MgLaPd4In2 in R-3m
functional: DFT (PBEsol)
remark: without LO-TO splitting
top optical phonon: 307 cm⁻¹

Mg$_{2}$Pd$_{3}$Sb in No. 164
functional: PET-MAD-S 1.6 (machine-learned potential)
shear modulus (Hill average): 28.91 GPa
Young's modulus (Hill average): 78.94 GPa
elastic constant C11: 156.8 GPa
elastic constant C12: 71.55 GPa
elastic constant C13: 61.22 GPa
elastic constant C33: 177.7 GPa

Rb$_{2}$NaMnH$_{6}$ in No. 164, (11$\bar{2}$0) surface plane, 11.9 Å film
functional: DFT (PBEsol)
remark: doubtful: two programs disagree under PBEsol
largest spin moment on one atom: 1.810 μB

CdHgTe2 in P3m1, (11-20) surface, 11.5 Å film
functional: r2SCAN meta-GGA
ionization potential: 5.36 eV

manganese diantimonide in No. 205, (111) surface plane, 3.7 Å film
functional: CHGNet 0.3.0 (machine-learned potential)
surface energy: 0.37 J/m²

Hf$_{3}$RhPd$_{2}$Al$_{3}$ in No. 189, (10$\bar{1}$0) surface plane, 18.6 Å film
functional: HSE06 hybrid DFT
remark: doubtful: it includes the strain energy of another functional's geometry
surface energy: 2.10 J/m²

Pd$_{9}$Sn$_{2}$Bi in No. 123, $\mathrm{v_{Sn}}^{×}$ center, 24-atom cell
functional: HSE06 hybrid DFT
density of states within about 0.4 eV of the Fermi level: 0.361 states/eV per atom

ZrWMoN$_{2}$ in No. 9, (010) surface plane, 10.4 Å film
functional: TM
remark: doubtful: it includes the strain energy of another functional's geometry
surface energy: 2.78 J/m²

Rh$_{2}$Ni$_{3}$, film with its surfaces parallel to the (0001) planes, about 10 Å thick ({111} on the underlying cubic axes), with Co for the outermost Ni
functional: DFT (PBEsol)
work function: 5.07 eV

tungsten diphosphide in No. 12, $\mathrm{Sr_{W}}$ center, 1 in 12
functional: PET-OMat-S (machine-learned potential)
substitution energy: 2.62 eV

Cs2LiSb in Cmcm
functional: rMGGAC
theoretical band gap: 1.90 eV

SrMgZn in No. 187
functional: DFT (PBEsol)
density of states within about 0.2 eV of the Fermi level: 0.874 states/eV per atom
mean Fermi velocity: 5.156 10⁵ m/s
shear modulus (Hill average): 12.60 GPa
Young's modulus (Hill average): 32.95 GPa
elastic constant C11: 51.66 GPa
elastic constant C12: 28.28 GPa